When Pb3CdSe2Te2 (R-3m) is calculated with HSE06, the lattice constant a is 4.398 Å, the lattice constant c is 43.12 Å, the density is 7.914 g/cm³ and the mean distance to the nearest neighbour is 3.079 Å.
When AlIn2AsSb2 (I-4m2) ((001) plane strained biaxially by +4.5%) is calculated with r2SCAN (remark: without LO-TO splitting), the highest zone-center phonon is 299 cm⁻¹.